CaMgTe2 in P3m1 (+3.6% biaxial strain in the (0001) plane, other dimensions held) was studied in PBEsol, where its static relative permittivity equals 8.1.
Ba3ZrHf2O9 in P4/mmm (+1% biaxial strain in the (001) plane, other dimensions held) was studied in PBEsol, where its static relative permittivity equals 57.9.
GaP (constrained to the AlP lattice) was studied in LDA, where its static relative permittivity equals 12.8. In the lab, unstrained GaP (cubic, F-43m) shows a static permittivity of 11.1.
Within PBEsol, soda niter (NaNO₃) (biaxially strained by +1.5% in the (0001) plane) is found to have a static relative permittivity of 5.5. In experiments on unstrained NaNO3 (R-3c), the static permittivity is 5.2 (293 K).